Calculated properties

compound; space group; case; functional; remark; result
gaseous NbFCl⁻; -; anion of: chlorofluoroniobium; ωB97M-V//ωB97X-D3(BJ); a ground state's spin is unsure; GS spin multiplicity 3
amorphous HfO₂ with 6.7 OH/nm²; -; "reaction Hf(NMe2)4 → HfC8H24N4(H)* (in which the surface's O-H bond parts, with what it took from the surface in brackets; Hf(NMe2)4 = tetrakis(dimethylamido)hafnium) at a full inhibitor layer of butylamine (bound by BuNH2 + OH* → C4H10N* + H2O; 4.2 per nm²), less one molecule per cell,, 1.19 nm² cell, gas at 10 Pa"; transition-state theory on ωB97M-V//r²SCAN+rVV10; "not checked against measurements; from a constrained structure, not a true saddle; one patch of a glass that a learned potential made; the top may be a constrained point on the way into the layer; with estimated vibrations"; log10 of the surface reaction rate constant relative to the adsorbed state, k in s⁻¹, T = 250 °C 1.5
SiF₃I* dissociation into SiF₂I* and F* on the Si-terminated C49-TiSi₂(021) surface (a < c < b); -; -; harmonic transition-state theory on RPBE//rev-vdW-DF2; "the path may rise further; only an estimate, as no saddle converged"; log10 of the reactive uptake coefficient per gas-surface collision at T = 300 °C -10.4
glassy InGaZnO₄; -; "In atom (neighbours O at 2.09, 2.12, 2.19, 2.20 and 2.20 Å; nearest metal Ga at 2.92 Å; 6.23 Å from the defect) at an O vacancy holding one H (charge 0; as H on metal; the missing O was bonded to 1 In, 1 Ga and 1 Zn; nearest metals Ga at 1.8 Å, Zn at 2.1 Å, In at 2.5 Å, Zn at 2.7 Å and Zn at 3.2 Å)"; r2SCAN; "not checked against measurements; a learned potential made the glass; it may ionize in a larger cell; this method's Ga and In couplings were 30 to 70% too small in two measured radicals; the isotropic part lacks core polarization; this form is never the stable one in HSE06"; "¹¹⁵In Fermi contact hyperfine coupling 109 MHz; ¹¹⁵In hyperfine interaction along the principal axis of weakest coupling 108 MHz; principal ¹¹⁵In hyperfine coupling constant of intermediate magnitude 109 MHz; ¹¹⁵In HFCC (largest-magnitude principal component) 109 MHz"
gaseous GaMe(NH3); -; name: ammine(methyl)gallium; binary-encounter-Bethe (BEB) theory on Hartree-Fock orbitals with an ωB97M-V threshold; not checked against measurements; "peak value of the total electron ionisation cross-section Q_ion 10.1 Å²; electron energy at the ionization cross section maximum 68 eV"
Si(100)-(2×1), with one H on each dimer atom, carrying the product of MoO2Br2 → MoOBr2(H)* + O* (with what it took from the surface in brackets); -; reaction MoHOBr2* + H2 → MoH2Br2(OH)*, 1.18 nm² cell; rev-vdW-DF2//r²SCAN+rVV10; not checked against measurements; reaction energy from the separated reactants to the adsorbed products 0.60 eV
WZ GaN(0001) between (0001)-oriented ruthenium plates with no voltage across them; -; 8 cation planes thick, hcp Ru strained to fit the film, abrupt single-domain model, at the interface that the polarization points away from; r²SCAN+rVV10; not checked against measurements; "area-normalised count of contacts from film nitrogen to electrode ruthenium 11.4 per nm²; closest N(film)···Ru(electrode) contact 2.14 angstrom; ⟨d⟩ of N(film)–Ru(electrode) contacts 2.15 angstrom; area-normalised count of contacts from film gallium to electrode ruthenium 26.6 per nm²; closest Ga(film)···Ru(electrode) contact 2.74 angstrom; ⟨d⟩ of Ga(film)–Ru(electrode) contacts 3.07 angstrom"
the gas-phase reaction AlH2(OEt) → AlH(OEt) + H; -; -; PBE0-D3(BJ); -; "R(Al-H_LG) in the reactant, LG = leaving group 1.584 angstrom; total WMBO to the leaving ligand 0.89; reciprocal of the compliance constant of the bond that breaks 211 N/m; Bader fragment charge of the leaving ligand before dissociation -0.74 e; electronic dissociation energy to unrelaxed fragments 348 kJ mol⁻¹"
SiH₃OC(CH₃)(CHC(CH₃)(O))(ads) → SiH₂OC(CH₃)(CHC(CH₃)(O))(ads) + H(ads) on Rh(111); -; -; harmonic transition-state theory on optB88-vdW//rev-vdW-DF2; "the same calculation in rev-vdW-DF2 missed its lab check on barriers; the path may rise further; the barrier may be far too high, as the path may not begin at the reactant's lowest pose; it probably has a faster way to split; only an estimate, as no saddle converged; a reactant or product has no intact minimum; further bonds break past the saddle"; log10 of the reactive uptake coefficient per gas-surface collision at T = 300 °C 0.0
Pca2_1 ZrO₂ (110) slab in vacuum (8 cation layers); -; polar axis c, with 3 HF taken up on each face per 37 Å² cell; r²SCAN+rVV10; "not checked against measurements; sensitive to the arrangement of H; the k-mesh can miss a band edge"; "IP (average of both sides) 7.90 eV; mean of the top- and bottom-surface EAs 3.37 eV; computed electronic band gap (counting any surface states) 4.5 eV"
CoSi₂; -; type-B ledge (close-packed, with a triangular microfacet as its riser) on the (111)-oriented surface, fluorite structure, unreconstructed, terrace ending in a whole Si-Co-Si layer, one layer high, from the vicinal (110) surface with terraces 4.3 Å wide, lowest-energy edge termination in PBEsol at midway chemical potentials, whose least coordinated atom is Co with 6 neighbours, stoichiometric; PBEsol; such dipoles came out smaller than the few measured ones; dipole moment per step-edge period μ_step (positive for a work function decrease) 0.085 D
AlHCp adsorbed on Al-terminated RuAl(100); -; -; optB88-vdW//rev-vdW-DF2; the same calculation in rev-vdW-DF2 missed its lab check; formation energy w.r.t. Al(s) + CH₄(g) + H₂(g) 4.90 eV
RhF3; R-3c; -; RPBE//rev-vdW-DF2; not checked against measurements; harmonic formation enthalpy at 298 K relative to solid Rh and gaseous F₂ at 1 bar -1.390 eV/atom
Σ13 (320)[001] symmetric tilt grain boundary in bcc Ta; -; -; r²SCAN + Landauer transport; this method missed its lab check; "RA 0.601 fΩ m²; mean electron reflection probability 50.9 %; areal Landauer conductance 0.8470 ×10¹⁵ S/m²"
one Hf atom on suspended single-layer 1H-WS₂ with one O substituting for S on the upper side; -; -; rev-vdW-DF2 on r²SCAN+rVV10 geometries; "the same calculation in r2SCAN+rVV10 missed its lab check; a lower state that displaces an atom of the sheet isn't counted"; "binding strength at the deepest site, measured from the isolated atom (positive if bound) 3.66 eV; energy of the lowest-energy site referenced to the adatom on the pristine sheet -1.64 eV"
reaction ring-C6* → chain-C6* on Co/Si-terminated CoSi(100); -; chain-C6: a chain of bare carbon atoms, ring-C6: a ring of bare carbon atoms; RPBE//rev-vdW-DF2; "not checked against measurements; the surface itself rearranges"; surface reaction energy ΔE, each adsorbate in its own cell -1.55 eV
the gas-phase dissociation SiHFI2⁺ → SiHFI + I⁺; -; -; ωB97M-V//ωB97X-D3(BJ); not checked against measurements; ΔE of dissociation at 0 K 3.93 eV
two-atom system of uncharged Sr and I in free space; -; lowest electronic state found, classical scattering by the repulsive part of the potential, I striking Sr at rest, by laboratory energy; scalar-relativistic r²SCAN; not checked against measurements; "nuclear stopping cross section per target atom at a projectile energy of 245 eV 704 eV Å²; nuclear stopping cross section per target atom at a projectile energy of 735 eV 1260 eV Å²; nuclear stopping cross section per target atom at a projectile energy of 2448 eV 2240 eV Å²; nuclear stopping cross section per target atom at a projectile energy of 7345 eV 3540 eV Å²"
α-cristobalite SiO₂(101) with 4.9 single Si-OH groups per nm²; -; "reaction O-GaMe2* + H2O + H2O → O-GaMe(OH)* + CH4 + H2O (co-reactant's ligand exchange; following O-H* + GaMe3 → O-GaMe2* + CH4; the grafted Ga is bonded to one O and one OH of the surface), 1.63 nm² cell"; transition-state theory on rev-vdW-DF2//r²SCAN+rVV10; r2SCAN+rVV10 missed its lab check on barriers; "log10 of the rate constant in s⁻¹ from the adsorbed state at 100 °C -1.3; log10 of the rate constant in s⁻¹ from the adsorbed state at 200 °C 1.6; log10 of the rate constant in s⁻¹ from the adsorbed state at 300 °C 3.5; log10 of the rate constant in s⁻¹ from the adsorbed state at 400 °C 4.9"
stack of MoSe2, WSe2 and WSe2 (bottom to top) in AbA BcB CaC stacking; -; sites lettered from the bottom, anions in capitals, strained to a common lattice; rev-vdW-DF2; not checked against measurements; "Ev vs. top-surface vacuum level -5.193 eV; conduction band edge Ec relative to the vacuum level on the upper side -4.151 eV"
polar orthorhombic (Pca21) HfO₂ with Ba on 3.12% of the cation sites and compensating vacancies on 1.56% of the O sites; -; (001) film at -1% biaxial strain, one quasi-random Hf31BaO63 cell; LDA; not checked against measurements; "mean strain-clamped static permittivity, electronic plus ionic 20.6; out-of-plane static dielectric constant at fixed strain 21.5; orientationally averaged ε∞ 5.15; clamped static relative permittivity along a (long axis) 18.7; ε22(0), electronic plus ionic, at fixed strain 21.8; εc at fixed strain (static, polar axis) 21.5"
Hf₀.₅Zr₀.₅O₂ (polar orthorhombic, Pca2_1) co-doped with La on 3.12% and Gd on 3.12% of cation sites, with charge-compensating vacancies on 1.56% of the O sublattice; -; stress-free, one quasi-random Hf15Zr15LaGdO63 cell; LDA; not checked against measurements; "bulk modulus (Voigt–Reuss–Hill average) 216 GPa; modulus of rigidity (Hill average) 105 GPa"
aqueous conversion of [Hf(C2H5NO2)(OH)2(H2O)3]²⁺ (pentagonal bipyramidal, singlet, ligand bound by 2 carboxyl O, protonated at amine N) to [Hf(C2H5NO2)(OH)2(H2O)4]²⁺ (capped octahedral, singlet, ligand bound by 1 carboxyl O, protonated at amine N); -; "balanced by liquid water; ligand, in any protonation state: glycinate"; ωB97M-V/SMD//B3LYP-D4 with 12 explicit outer waters and a learned potential's vibrations; "not checked against measurements; unsure by about 10 kJ/mol"; standard Gibbs energy change (ΔG°, 25 °C) 16.0 kJ mol⁻¹
Ti₃B₄; Immm; r2SCAN structure, axes a < b < c; HSE06; -; "areal ballistic conductance for transport normal to the (001) plane 0.363 ×10¹⁵ S/m²; areal ballistic conductance for transport normal to the (100) plane 0.701 ×10¹⁵ S/m²; areal ballistic conductance for transport normal to the (010) plane 0.398 ×10¹⁵ S/m²; areal ballistic conductance for transport normal to the (110) plane 0.592 ×10¹⁵ S/m²; areal ballistic conductance for transport normal to the (101) plane 0.690 ×10¹⁵ S/m²; areal ballistic conductance for transport normal to the (011) plane 0.400 ×10¹⁵ S/m²"
bixbyite In2O3; Ia-3; Ru on In's site, charge +2, spin 3/2, on the In site with 6 O at a mean 2.18 Å, about S6 symmetry, nucleus: O with 1 Ru at 1.96 Å and 3 In at 2.24 to 2.33 Å, 1.96 Å from the atom with the most spin, mean of 6 alike; HSE06; -; "principal component of A(¹⁷O) with the smallest absolute value 4.42 MHz; ¹⁷O principal hyperfine coupling constant (middle by magnitude) -4.69 MHz; oxygen-17 hyperfine interaction tensor eigenvalue farthest from zero -7.42 MHz; core-polarization contribution to the ¹⁷O isotropic hyperfine coupling constant 3.72 MHz"
initially bare TiN(100), after adsorbing 16.8 F per nm²; -; 0.71 nm² cell; rev-vdW-DF2//r²SCAN+rVV10; "a rebuilt layer, which a real surface needn't reach; the slab may be too thin"; "WF 5.95 eV; ΔΦ relative to the unmodified surface 2.76 eV"
conversion of adsorbed RuCl₂(CO)₃ and adsorbed oxygen into adsorbed RuCl₂(CO)₂ and adsorbed CO₂ on Ru(0001); -; -; optB88-vdW//rev-vdW-DF2; "the same calculation in rev-vdW-DF2 missed its lab check; the saddle is only one stage's, and another may be higher; DFT didn't follow the whole path; further bonds break past the saddle"; activation energy relative to the separately adsorbed reactants 1.72 eV
intermediate species in the vapor-phase ligand exchange of ZrF₄ with Al(CH₃)₂Cl producing ZrClF₃ and Al(CH₃)₂F; -; singlet, with both the old and the new bonds; ωB97X-D3(BJ); -; "entropy minus the summed entropies of the isolated reactants, all at 1 bar and 298 K -163.3 J/(mol K); sum of Hirshfeld charges on the atoms of the first reactant -0.07 e"
In-Ga-Zn oxide (amorphous, 2:2:1 metal atomic ratio); -; In atom (bonded to 5 O at 2.04 to 2.19 Å), defect-free, quenched sample 7; r²SCAN with semicore states; "such values missed their lab check, which had only other elements; a learned potential made the glass; the sign means little, as η is near 1"; ¹¹⁵In C_Q 323 MHz
rutile TiO₂ with 1 Ti replaced by La and 1 O by F in a supercell of 16 formula units; -; lowest arrangement found, stress-free, space group Cm, the ideal rutile cell's axes a ≤ b, single domain at 0 K and fixed strain; r²SCAN+rVV10 with PBEsol's Born charges and ε∞; "this method missed its lab check; the rutile cell is partly reconstructed; the rutile cell can't hold a distortion that may lower it; the cell is polar, so this may be a frozen ferroelectric's response; undoped rutile TiO2 comes out much too soft"; "mean static dielectric constant ε0 168; εa(0) 146; static permittivity in the b direction 147; total (ionic + electronic) dielectric constant in the c direction 212"
Mg in place of Al at the 180° domain wall on (10-10) in wurtzite AlN; -; the zigzag inversion boundary IDB*, at -2% biaxial strain across the polar axis, charge -1, one defect per 92 Å² of wall, wall moving held flat; r²SCAN+rVV10; not checked against measurements; domain-wall propagation barrier in the absence of the defect, at equal wall area 3.814 eV
elementary step *MoO(N(CH₃)₂) → *MoO + *N(CH₃)₂ on the (110) surface of molybdenum; -; -; r²SCAN+rVV10//rev-vdW-DF2; this method puts whole depositions too far uphill; surface reaction energy ΔE, each adsorbate in its own cell 0.37 eV